Relaxed structures from a DFT study of a regular Si-O bond near the interface of SiO2 on Si0.5Ge0.5(001) strained to Si

They can include metastable forms and reference structures, such as a clean host or a free molecule. Learned potentials proposed many of the starting structures, and made any amorphous part.

A reaction's end (FGe44H7O69Si89), relaxed in r2SCAN:
210
Lattice="10.8886 0 0 0 10.8886 0 0.5626 0.159 30.5215" pbc="T T T"
O 2.861 8.162 0.129
O 8.377 2.669 0.255
Si 4.404 4.139 0.646
Si 1.689 7.087 0.583
Si 3.934 9.325 0.615
Si 1.313 1.255 0.715
Si 9.14 9.104 0.743
Si 7.285 1.543 0.77
Si 9.443 3.788 0.839
Si 7.5 7.353 0.755
Si 2.798 5.396 1.864
Ge 5.619 8.235 1.934
Si 8.308 5.5 1.993
Ge 0.139 8.233 1.962
Si 2.809 10.882 1.995
Ge 5.725 2.796 2.061
Si 8.284 10.821 2.117
Ge 0.104 2.648 2.18
Ge 4.204 6.769 3.298
Ge 4.215 1.387 3.358
Si 1.533 4.093 3.397
Ge 9.71 6.794 3.425
Si 1.49 9.557 3.425
Si 7.022 4.165 3.476
Si 6.877 9.556 3.478
Ge 9.622 1.269 3.557
Si 2.876 8.179 4.736
Si 2.886 2.769 4.784
Ge 5.553 5.44 4.827
Si 8.303 8.195 4.788
Si 8.322 2.768 4.854
Ge 0.168 5.402 4.85
Ge 0.146 10.813 4.926
Ge 5.53 10.899 4.867
Ge 1.548 1.388 6.221
Ge 6.96 1.398 6.241
Si 4.191 4.088 6.231
Ge 1.567 6.823 6.208
Ge 6.972 6.829 6.218
Si 4.153 9.512 6.213
Si 9.664 4.071 6.255
Si 9.609 9.489 6.265
Ge 5.582 2.777 7.649
Si 2.865 5.426 7.634
Si 8.298 5.412 7.613
Ge 0.146 8.173 7.633
Ge 5.575 8.217 7.628
Si 2.838 10.857 7.62
Si 8.286 10.869 7.636
Ge 0.159 2.747 7.661
Ge 4.18 1.361 9.007
Si 1.544 4.088 9.05
Si 6.98 4.099 9.05
Ge 4.2 6.811 9.049
Ge 9.647 6.77 9.023
Si 1.506 9.533 9.037
Si 6.946 9.553 9.047
Ge 9.632 1.352 9.056
Si 2.884 2.747 10.436
Si 2.849 8.212 10.438
Si 8.299 8.174 10.384
Ge 5.55 10.898 10.441
Si 8.302 2.758 10.459
Ge 5.598 5.423 10.46
Ge 11.027 5.389 10.45
Ge 11.019 10.845 10.467
Ge 1.556 1.36 11.841
Ge 1.533 6.792 11.838
Si 9.592 9.485 11.81
Si 4.163 9.574 11.841
Ge 6.918 1.408 11.866
Si 4.218 4.074 11.854
Si 9.653 4.069 11.874
Ge 7.003 6.819 11.853
Ge 11.057 2.724 13.248
Si 2.902 5.417 13.235
Ge 10.954 8.129 13.209
Ge 5.588 8.255 13.181
Si 8.22 10.808 13.169
Si 8.329 5.419 13.275
Si 2.856 10.886 13.306
Ge 5.562 2.8 13.357
Ge 9.607 1.244 14.503
Si 1.577 4.079 14.625
Ge 4.27 6.853 14.594
Si 1.449 9.457 14.561
Si 7.013 4.15 14.738
Ge 9.627 6.784 14.746
Si 6.909 9.543 14.664
Ge 4.178 1.385 14.79
Si 2.82 8.173 15.941
Si 10.927 10.725 15.886
Si 8.377 2.661 15.954
Ge 11.107 5.379 16.066
Ge 5.814 5.733 16.106
Si 8.251 8.235 16.076
Si 3.025 2.986 16.156
Ge 5.611 10.889 16.171
O 1.051 0.874 16.639
Si 10.074 3.607 17.244
Si 4.229 4.592 17.302
Si 1.809 6.592 17.336
Si 7.31 1.173 17.412
Si 3.972 9.605 17.355
Si 9.42 9.745 17.371
O 2.341 2.64 17.654
Si 0.826 2.035 17.754
Ge 6.93 7.191 17.775
O 3.012 5.58 17.902
O 8.401 10.932 17.91
H 3.04 10.551 18.029
O 4.987 3.962 18.599
H 9.584 4.004 18.569
O 6.793 2.01 18.715
O 1.107 7.241 18.653
O 9.974 8.956 18.703
Si 5.32 8.552 18.896
O 0.397 1.3 19.125
H 2.033 4.666 19.061
Si 6.294 3.405 19.369
F 1.232 4.354 19.445
O 7.512 4.483 19.408
O 9.592 6.393 19.413
Si 10.632 7.647 19.417
Si 8.011 6.024 19.637
O 5.921 9.835 19.749
O 4.724 7.514 20.031
Si 10.923 1.199 20.691
O 5.811 3.121 20.867
O 11.046 8.067 20.922
O 9.315 1.091 20.973
O 7.772 6.334 21.227
O 0.691 10.697 21.225
O 4.654 0.789 21.307
Si 5.618 10.387 21.25
O 0.608 2.498 21.424
O 3.231 2.958 21.514
Si 4.541 7.642 21.644
Si 4.699 2.349 21.744
Si 10.929 9.366 21.878
O 7.026 10.829 21.888
O 3.032 7.184 22.002
O 4.87 9.183 22.05
Si 8.593 0.178 22.114
O 1.543 4.894 22.115
O 9.345 9.632 22.134
Si 1.784 3.276 22.193
O 5.547 6.684 22.457
Si 7.042 6.118 22.666
Si 2.36 6.028 22.918
O 7.01 4.557 23.118
O 5.216 2.548 23.269
O 0.791 9.1 23.274
O 8.784 0.897 23.542
O 1.701 2.703 23.7
O 3.558 5.231 23.659
O 7.738 6.966 23.862
Si 6.244 3.499 24.09
O 1.445 6.696 24.063
H 2.153 3.167 24.412
Si 0.697 8.057 24.498
O 10.058 7.697 24.793
O 7.265 2.548 24.899
Si 8.138 1.19 24.985
O 5.418 4.348 25.198
Si 3.996 5.103 25.197
Si 8.6 7.204 25.212
O 7.219 10.804 25.432
O 1.356 8.695 25.809
O 2.821 4.193 25.858
O 4.107 6.561 25.865
O 9.368 1.437 26.006
O 8.706 5.798 26.026
O 7.978 8.362 26.172
O 5.461 8.841 26.229
Si 6.912 9.557 26.428
H 2.877 10.626 26.412
O 0.796 2.691 26.682
Si 4.579 7.671 26.943
Si 2.177 9.464 26.967
Si 10.187 2.233 27.141
Si 2.075 3.561 27.144
O 9.379 3.602 27.486
Si 8.986 5.18 27.497
O 3.27 8.399 27.563
O 3.15 2.608 27.88
O 5.297 4.183 27.942
O 6.952 10.177 27.933
O 1.664 4.781 28.108
O 5.451 6.866 28.058
O 1.142 9.973 28.106
O 5.433 1.473 28.249
O 10.212 6.029 28.172
O 10.365 1.185 28.372
O 7.631 5.346 28.36
Si 4.607 2.832 28.538
Si 6.047 5.465 28.622
Si 6.187 0.239 28.996
Si 0.6 5.541 29.053
Si 11.033 10.775 29.092
O 9.921 9.747 29.687
O 1.406 6.741 29.779
H 7.764 7.282 29.846
O 5.106 10.226 29.805
O 7.264 0.912 29.988
O 4.467 3.119 30.128
O 10.915 4.481 30.12
H 2.445 2.303 30.226
O 5.774 5.39 30.226
O 0.927 0.356 30.422

A reaction's end (FGe44H7O69Si89), relaxed in r2SCAN:
210
Lattice="10.8886 0 0 0 10.8886 0 0.5626 0.159 30.5215" pbc="T T T"
O 2.867 8.158 0.132
O 8.378 2.666 0.262
Si 4.385 4.15 0.625
Si 1.691 7.088 0.587
Si 3.936 9.321 0.625
Si 1.306 1.238 0.692
Si 7.281 1.537 0.76
Si 7.503 7.342 0.772
Si 9.137 9.091 0.756
Si 9.434 3.788 0.858
Si 2.805 5.402 1.87
Ge 5.628 8.237 1.942
Ge 5.716 2.798 2.036
Si 8.31 5.495 2.017
Ge 0.145 8.231 1.967
Si 2.807 10.879 1.992
Si 8.289 10.821 2.114
Ge 0.125 2.65 2.168
Ge 4.222 6.766 3.301
Ge 4.225 1.384 3.351
Si 1.551 4.09 3.4
Ge 9.729 6.788 3.435
Si 1.504 9.552 3.428
Ge 9.644 1.266 3.545
Si 7.022 4.15 3.473
Si 6.896 9.554 3.485
Si 2.904 8.182 4.734
Si 2.911 2.768 4.787
Si 8.347 2.765 4.845
Ge 5.574 5.439 4.83
Si 8.33 8.196 4.796
Ge 0.198 5.405 4.859
Ge 0.169 10.816 4.924
Ge 5.553 10.905 4.867
Ge 1.578 1.385 6.223
Ge 6.997 1.395 6.243
Si 4.224 4.085 6.234
Ge 1.609 6.826 6.212
Ge 7.003 6.822 6.22
Si 4.186 9.511 6.213
Si 9.693 4.066 6.253
Si 9.646 9.488 6.269
Si 2.913 5.432 7.638
Si 8.338 5.412 7.615
Ge 0.199 8.185 7.637
Ge 5.615 8.219 7.629
Si 2.878 10.858 7.621
Si 8.333 10.872 7.64
Ge 0.197 2.751 7.663
Ge 5.628 2.783 7.65
Ge 4.229 1.359 9.001
Si 1.596 4.091 9.045
Ge 9.709 6.767 9.012
Si 7.002 9.548 9.043
Ge 9.682 1.353 9.066
Si 7.031 4.098 9.06
Ge 4.254 6.811 9.061
Si 1.559 9.543 9.053
Si 2.948 2.758 10.427
Ge 0.196 5.388 10.447
Si 2.904 8.213 10.448
Si 8.381 8.181 10.371
Ge 5.611 10.9 10.429
Si 8.357 2.758 10.473
Ge 5.668 5.432 10.476
Ge 0.201 10.874 10.491
Ge 1.581 6.79 11.843
Ge 7.123 6.811 11.847
Si 9.659 9.499 11.81
Si 4.24 9.576 11.833
Ge 1.631 1.406 11.867
Ge 6.967 1.401 11.873
Si 4.283 4.07 11.855
Si 9.731 4.061 11.881
Ge 5.711 8.264 13.135
Si 2.954 5.402 13.227
Ge 11.009 8.139 13.215
Si 8.288 10.817 13.174
Ge 11.131 2.76 13.307
Si 8.443 5.41 13.298
Si 2.955 10.919 13.292
Ge 5.63 2.803 13.372
Ge 9.674 1.242 14.527
Ge 4.407 6.817 14.486
Si 1.548 9.485 14.506
Si 1.639 4.141 14.708
Si 7.134 4.111 14.742
Si 6.996 9.536 14.665
Ge 4.259 1.395 14.828
Ge 9.729 6.782 14.792
Si 3.031 8.23 15.758
Si 11.006 10.692 15.868
Si 8.5 2.667 16.04
Ge 5.868 5.666 16.04
Si 8.284 8.185 16.096
Si 3.046 2.961 16.208
Ge 0.397 5.544 16.218
Ge 5.75 10.904 16.177
O 1.054 0.926 16.6
Si 10.176 3.729 17.299
Si 4.314 4.534 17.28
Si 2.19 6.797 17.348
Si 4.062 9.643 17.288
Si 9.546 9.629 17.366
Si 7.468 1.103 17.479
Si 0.828 2.045 17.75
O 2.351 2.634 17.719
Ge 6.854 7.15 17.744
H 3.091 10.621 17.844
O 3.249 5.652 17.863
O 8.552 10.829 17.963
O 5.072 3.814 18.527
H 9.692 4.109 18.641
O 2.152 7.929 18.568
O 10.21 8.708 18.578
O 6.902 1.885 18.806
Si 5.304 8.565 18.897
O 11.208 1.232 19.059
F 0.614 6.303 19.34
Si 6.331 3.29 19.379
O 7.515 4.398 19.421
H 2.37 7.574 19.439
Si 10.486 7.503 19.628
Si 7.715 5.992 19.693
O 9.211 6.559 19.748
O 5.947 9.829 19.755
O 4.714 7.558 20.085
Si 10.868 1.264 20.634
O 5.787 3.092 20.875
O 9.271 1.194 20.978
O 11.018 8.159 21.001
O 4.568 0.804 21.208
O 0.59 2.636 21.192
O 7.297 6.253 21.241
Si 5.581 10.438 21.216
O 0.644 10.809 21.273
O 3.186 3.005 21.491
Si 4.631 2.342 21.711
Si 4.471 7.729 21.691
O 1.502 4.989 21.928
O 2.927 7.291 21.948
Si 10.875 9.482 21.926
O 6.962 10.943 21.87
Si 8.528 0.287 22.112
Si 1.715 3.371 22.075
O 4.823 9.269 22.058
O 9.283 9.738 22.132
O 5.341 6.801 22.681
Si 2.248 6.104 22.826
Si 6.799 6.112 22.762
O 6.779 4.556 23.208
O 5.102 2.468 23.259
O 0.717 9.227 23.335
O 8.696 1 23.546
O 1.482 2.827 23.575
O 3.392 5.276 23.618
O 1.281 6.741 23.942
O 7.649 6.928 23.875
Si 6.056 3.441 24.138
H 1.885 3.271 24.33
Si 0.593 8.096 24.482
O 9.942 7.768 24.741
Si 8.039 1.207 25.002
O 7.099 2.526 24.962
O 5.165 4.256 25.214
Si 3.81 5.119 25.162
Si 8.527 7.198 25.207
O 7.173 10.77 25.403
O 2.592 4.256 25.801
O 4.004 6.564 25.845
O 1.274 8.616 25.833
O 9.261 1.465 26.03
O 8.715 5.797 26.015
O 7.891 8.326 26.189
O 5.387 8.839 26.211
H 2.788 10.584 26.333
Si 6.843 9.543 26.419
O 0.728 2.655 26.712
Si 4.506 7.666 26.924
Si 2.105 9.442 26.948
Si 1.999 3.557 27.132
Si 10.108 2.229 27.169
O 9.335 3.618 27.518
Si 8.972 5.203 27.501
O 3.21 8.401 27.561
O 3.157 2.642 27.785
O 5.325 4.178 27.925
O 6.901 10.181 27.912
O 5.391 6.859 28.026
O 1.632 4.748 28.146
O 1.09 9.993 28.083
O 10.207 6.044 28.168
O 5.399 1.476 28.257
O 7.614 5.412 28.346
O 10.28 1.168 28.388
Si 4.587 2.851 28.508
Si 6.027 5.482 28.606
Si 6.165 0.246 28.995
Si 0.582 5.55 29.068
Si 10.984 10.769 29.094
O 9.898 9.719 29.691
O 1.408 6.744 29.78
O 5.1 10.228 29.816
H 7.776 7.271 29.862
O 7.263 0.915 29.968
O 4.408 3.159 30.092
O 10.879 4.51 30.137
H 2.441 2.247 30.171
O 5.755 5.407 30.209
O 0.887 0.35 30.419

A reaction's end (FGe44H7O69Si89), relaxed in HSE06:
210
Lattice="10.8886 0 0 0 10.8886 0 0.5626 0.159 30.5215" pbc="T T T"
O 2.869 8.155 0.148
O 8.375 2.671 0.276
Si 4.41 4.149 0.649
Si 1.698 7.081 0.595
Si 3.939 9.317 0.633
Si 1.321 1.235 0.719
Si 7.286 1.541 0.779
Si 7.513 7.349 0.776
Si 9.15 9.105 0.753
Si 9.443 3.785 0.855
Si 2.81 5.4 1.877
Ge 5.627 8.229 1.947
Si 8.311 5.495 2.012
Ge 0.143 8.228 1.971
Si 2.805 10.865 2.011
Ge 5.722 2.793 2.066
Si 8.286 10.819 2.123
Ge 0.115 2.638 2.181
Ge 4.21 6.769 3.311
Ge 4.212 1.382 3.363
Si 1.541 4.088 3.398
Ge 9.714 6.792 3.435
Si 1.492 9.547 3.44
Si 7.021 4.16 3.483
Si 6.883 9.554 3.485
Ge 9.626 1.267 3.561
Si 2.879 8.174 4.746
Si 2.888 2.766 4.789
Ge 5.555 5.436 4.835
Si 8.306 8.194 4.793
Si 8.325 2.765 4.855
Ge 0.175 5.396 4.852
Ge 0.146 10.808 4.932
Ge 5.531 10.897 4.869
Ge 1.55 1.385 6.224
Ge 6.963 1.394 6.242
Si 4.191 4.085 6.235
Ge 1.571 6.816 6.213
Ge 6.975 6.826 6.222
Si 4.154 9.511 6.217
Si 9.665 4.068 6.255
Si 9.607 9.486 6.27
Ge 5.584 2.775 7.647
Si 2.867 5.42 7.638
Si 8.301 5.407 7.612
Ge 0.148 8.169 7.632
Ge 5.576 8.216 7.629
Si 2.84 10.853 7.621
Si 8.286 10.866 7.638
Ge 0.159 2.745 7.661
Ge 4.181 1.36 9.005
Si 1.544 4.085 9.05
Si 6.983 4.097 9.047
Ge 9.648 6.767 9.021
Si 1.507 9.53 9.034
Si 6.948 9.552 9.046
Ge 9.63 1.351 9.056
Ge 4.2 6.81 9.05
Si 2.885 2.746 10.431
Ge 11.029 5.388 10.447
Si 2.847 8.212 10.435
Si 8.299 8.172 10.379
Ge 5.552 10.897 10.439
Si 8.3 2.757 10.457
Ge 5.601 5.42 10.455
Ge 11.02 10.842 10.461
Ge 1.557 1.357 11.834
Si 4.217 4.072 11.845
Ge 1.532 6.792 11.837
Ge 7.004 6.818 11.847
Si 9.591 9.483 11.803
Si 4.159 9.575 11.834
Ge 6.917 1.407 11.867
Si 9.651 4.07 11.867
Ge 11.057 2.724 13.235
Si 2.905 5.414 13.226
Ge 10.951 8.13 13.206
Ge 5.583 8.255 13.168
Si 8.221 10.802 13.162
Si 8.327 5.417 13.266
Si 2.855 10.883 13.3
Ge 5.557 2.8 13.352
Ge 9.61 1.244 14.49
Si 1.578 4.077 14.609
Ge 4.268 6.853 14.584
Si 1.451 9.46 14.557
Si 7.01 4.151 14.726
Ge 9.619 6.784 14.737
Si 6.904 9.541 14.651
Ge 4.172 1.383 14.785
Si 8.374 2.661 15.933
Si 2.821 8.173 15.933
Si 10.921 10.723 15.877
Ge 11.107 5.378 16.041
Si 3.013 2.984 16.148
Ge 5.811 5.734 16.096
Si 8.232 8.228 16.065
Ge 5.61 10.885 16.158
O 1.031 0.856 16.661
Si 10.07 3.611 17.219
Si 4.219 4.592 17.289
Si 1.805 6.591 17.319
Si 3.975 9.601 17.348
Si 9.404 9.741 17.346
Si 7.308 1.176 17.39
O 2.324 2.636 17.638
Si 0.811 2.037 17.751
Ge 6.921 7.186 17.775
O 3.004 5.581 17.885
O 8.398 10.935 17.881
H 3.044 10.551 18.013
H 9.57 4.03 18.533
O 4.989 3.967 18.579
O 1.089 7.243 18.624
O 6.79 2.021 18.685
O 9.959 8.947 18.67
Si 5.312 8.552 18.898
H 2.025 4.688 19.048
O 0.377 1.335 19.134
Si 6.289 3.405 19.352
F 1.234 4.375 19.441
O 7.506 4.481 19.405
O 9.583 6.399 19.412
Si 10.622 7.652 19.395
Si 8.008 6.019 19.638
O 5.91 9.834 19.748
O 4.72 7.519 20.035
Si 10.917 1.218 20.698
O 5.797 3.11 20.844
O 11.045 8.089 20.889
O 9.314 1.111 20.993
O 7.774 6.319 21.228
Si 5.616 10.385 21.248
O 0.686 10.713 21.214
O 4.652 0.784 21.307
O 0.609 2.506 21.438
O 3.228 2.951 21.524
Si 4.546 7.646 21.647
Si 4.697 2.343 21.735
Si 10.926 9.377 21.855
O 7.027 10.826 21.875
O 3.043 7.18 22.006
Si 8.589 0.179 22.114
O 1.552 4.892 22.13
O 4.871 9.185 22.052
O 9.345 9.638 22.113
Si 1.787 3.276 22.206
O 5.563 6.699 22.458
Si 7.05 6.119 22.669
Si 2.362 6.034 22.924
O 6.999 4.563 23.127
O 0.784 9.103 23.248
O 5.224 2.545 23.253
O 8.771 0.874 23.553
O 1.706 2.702 23.71
O 3.556 5.245 23.673
O 7.759 6.958 23.861
Si 6.237 3.494 24.086
O 1.439 6.711 24.053
H 2.137 3.175 24.425
Si 0.698 8.075 24.483
O 10.063 7.723 24.8
O 7.261 2.544 24.888
Si 8.132 1.189 24.99
O 5.4 4.322 25.198
Si 3.992 5.098 25.206
Si 8.611 7.216 25.213
O 7.212 10.814 25.456
O 1.372 8.727 25.777
O 2.807 4.202 25.865
O 4.123 6.55 25.876
O 9.363 1.451 26.002
O 8.73 5.817 26.035
O 7.974 8.372 26.163
O 5.461 8.836 26.245
Si 6.907 9.56 26.44
H 2.889 10.639 26.433
O 0.797 2.688 26.692
Si 4.577 7.666 26.951
Si 2.178 9.47 26.959
Si 10.185 2.235 27.14
Si 2.072 3.561 27.151
O 9.385 3.61 27.485
Si 8.995 5.187 27.501
O 3.26 8.392 27.55
O 3.158 2.619 27.881
O 6.939 10.177 27.945
O 5.316 4.177 27.951
O 1.655 4.77 28.123
O 5.441 6.86 28.071
O 1.127 9.963 28.09
O 10.217 6.027 28.188
O 5.425 1.473 28.277
O 10.359 1.175 28.361
O 7.635 5.359 28.351
Si 4.609 2.839 28.548
Si 6.054 5.465 28.626
Si 6.185 0.239 29.014
Si 0.601 5.535 29.07
Si 11.032 10.77 29.083
O 9.928 9.747 29.698
O 1.419 6.724 29.797
O 5.113 10.228 29.832
H 7.783 7.268 29.869
O 7.265 0.913 29.998
O 4.453 3.144 30.131
O 10.909 4.488 30.139
H 2.491 2.275 30.248
O 5.79 5.388 30.229
O 0.939 0.357 30.4

A reaction's end (FGe44H7O69Si89), relaxed in HSE06:
210
Lattice="10.8886 0 0 0 10.8886 0 0.5626 0.159 30.5215" pbc="T T T"
O 2.875 8.151 0.149
O 8.376 2.668 0.284
Si 4.393 4.158 0.627
Si 1.7 7.083 0.598
Si 3.941 9.314 0.641
Si 1.315 1.222 0.7
Si 7.282 1.537 0.771
Si 7.518 7.34 0.792
Si 9.148 9.095 0.766
Si 9.433 3.786 0.876
Si 2.817 5.405 1.881
Ge 5.714 2.797 2.043
Si 8.313 5.492 2.037
Ge 0.15 8.227 1.977
Ge 5.636 8.231 1.953
Si 2.804 10.863 2.007
Si 8.291 10.82 2.121
Ge 0.135 2.642 2.17
Ge 4.229 6.766 3.312
Ge 4.223 1.38 3.356
Si 1.56 4.086 3.402
Ge 9.734 6.787 3.445
Si 1.506 9.542 3.443
Ge 9.648 1.264 3.549
Si 7.021 4.147 3.482
Si 6.902 9.552 3.491
Si 2.909 8.178 4.743
Si 2.913 2.766 4.791
Si 8.349 2.763 4.847
Ge 5.576 5.436 4.837
Si 8.333 8.196 4.8
Ge 0.205 5.399 4.861
Ge 0.169 10.812 4.93
Ge 5.555 10.903 4.869
Ge 1.58 1.382 6.225
Ge 7.001 1.392 6.244
Si 4.224 4.082 6.238
Ge 1.615 6.819 6.216
Ge 7.007 6.82 6.223
Si 4.188 9.509 6.216
Si 9.694 4.063 6.252
Si 9.645 9.485 6.273
Ge 5.631 2.781 7.649
Si 2.916 5.427 7.641
Si 8.342 5.407 7.614
Ge 0.202 8.181 7.634
Ge 5.617 8.217 7.629
Si 2.88 10.854 7.621
Si 8.334 10.869 7.641
Ge 0.197 2.749 7.663
Ge 4.231 1.356 8.997
Si 1.598 4.088 9.043
Ge 9.712 6.763 9.007
Si 7.003 9.546 9.041
Ge 9.681 1.351 9.066
Si 7.035 4.095 9.057
Ge 4.255 6.809 9.061
Si 1.56 9.54 9.05
Si 2.949 2.755 10.42
Ge 0.198 5.386 10.443
Si 2.902 8.212 10.445
Si 8.382 8.178 10.363
Ge 5.613 10.898 10.425
Si 8.355 2.756 10.471
Ge 5.671 5.429 10.472
Ge 0.202 10.87 10.485
Si 4.282 4.066 11.846
Ge 1.581 6.789 11.841
Ge 7.127 6.809 11.838
Si 9.657 9.495 11.801
Si 4.237 9.575 11.825
Ge 1.633 1.403 11.858
Ge 6.966 1.399 11.873
Si 9.729 4.06 11.873
Ge 5.711 8.263 13.12
Si 2.955 5.396 13.216
Ge 11.004 8.138 13.21
Si 8.289 10.808 13.167
Ge 11.131 2.759 13.293
Si 8.443 5.408 13.287
Si 2.954 10.915 13.282
Ge 5.624 2.8 13.366
Ge 9.678 1.239 14.512
Ge 4.409 6.814 14.469
Si 1.547 9.486 14.497
Si 1.637 4.137 14.693
Si 7.131 4.111 14.726
Si 6.992 9.531 14.655
Ge 4.253 1.387 14.82
Ge 9.722 6.78 14.785
Si 3.031 8.225 15.739
Si 11.002 10.688 15.859
Si 8.496 2.665 16.011
Ge 5.868 5.665 16.026
Si 8.266 8.177 16.089
Si 3.035 2.955 16.195
Ge 0.395 5.538 16.197
Ge 5.743 10.894 16.166
O 1.04 0.902 16.624
Si 10.168 3.724 17.269
Si 4.309 4.528 17.258
Si 2.189 6.787 17.32
Si 4.054 9.631 17.279
Si 9.529 9.629 17.341
Si 7.462 1.108 17.453
Si 0.818 2.046 17.744
O 2.337 2.634 17.699
Ge 6.84 7.144 17.743
O 3.244 5.644 17.834
H 3.087 10.614 17.825
O 8.547 10.836 17.93
O 5.074 3.819 18.504
O 2.161 7.924 18.531
H 9.667 4.114 18.602
O 10.195 8.714 18.553
O 6.901 1.898 18.774
Si 5.291 8.564 18.897
O 11.199 1.275 19.075
F 0.595 6.331 19.314
Si 6.323 3.29 19.363
O 7.504 4.398 19.428
H 2.358 7.576 19.406
Si 10.465 7.522 19.611
Si 7.709 5.989 19.698
O 9.197 6.575 19.737
O 5.926 9.829 19.752
O 4.71 7.56 20.087
Si 10.86 1.284 20.645
O 5.764 3.076 20.849
O 9.266 1.208 20.991
O 11.005 8.184 20.974
O 4.559 0.792 21.219
O 0.577 2.647 21.222
Si 5.576 10.432 21.216
O 7.314 6.245 21.251
O 0.636 10.824 21.268
O 3.175 2.991 21.506
Si 4.623 2.333 21.706
Si 4.475 7.726 21.692
O 1.51 4.989 21.941
Si 10.868 9.496 21.912
O 6.961 10.937 21.855
O 2.936 7.288 21.955
Si 8.521 0.29 22.112
Si 1.713 3.373 22.094
O 4.83 9.262 22.062
O 9.281 9.748 22.125
O 5.352 6.797 22.672
Si 2.25 6.109 22.834
Si 6.807 6.11 22.768
O 5.11 2.467 23.246
O 6.776 4.556 23.216
O 0.71 9.231 23.317
O 8.677 0.989 23.551
O 1.483 2.836 23.594
O 3.387 5.286 23.635
O 1.275 6.754 23.935
O 7.651 6.921 23.885
Si 6.051 3.437 24.135
H 1.875 3.286 24.347
Si 0.589 8.11 24.47
O 9.941 7.783 24.736
Si 8.033 1.211 25.008
O 7.092 2.525 24.958
O 5.152 4.238 25.211
Si 3.81 5.118 25.172
Si 8.533 7.208 25.21
O 7.171 10.781 25.428
O 2.587 4.269 25.818
O 1.273 8.638 25.812
O 4.026 6.557 25.85
O 9.263 1.482 26.02
O 8.736 5.815 26.024
O 7.893 8.338 26.186
O 5.392 8.837 26.23
H 2.794 10.591 26.342
Si 6.844 9.547 26.433
O 0.733 2.655 26.721
Si 4.509 7.662 26.931
Si 2.103 9.444 26.941
Si 2 3.559 27.143
Si 10.111 2.232 27.165
O 9.343 3.624 27.514
Si 8.982 5.209 27.505
O 3.202 8.393 27.546
O 3.164 2.651 27.79
O 5.344 4.172 27.933
O 6.893 10.182 27.927
O 5.384 6.852 28.036
O 1.083 9.985 28.074
O 1.624 4.734 28.166
O 10.214 6.04 28.182
O 5.393 1.476 28.283
O 7.619 5.421 28.338
O 10.278 1.159 28.372
Si 4.591 2.857 28.517
Si 6.035 5.481 28.609
Si 6.164 0.247 29.013
Si 0.583 5.545 29.085
Si 10.986 10.767 29.086
O 9.908 9.722 29.703
O 1.419 6.729 29.797
O 5.106 10.231 29.841
H 7.798 7.254 29.884
O 7.261 0.918 29.981
O 4.401 3.182 30.094
H 2.491 2.226 30.201
O 10.871 4.52 30.159
O 5.771 5.404 30.211
O 0.899 0.359 30.398
